Computed values

PET-OMat-S (machine-learned potential) predicts that trigonal ordered In0.5Ga0.5N (P3m1) (ε_biax = +1% in the (0001) plane) has a V/N of 14 Å³ per atom.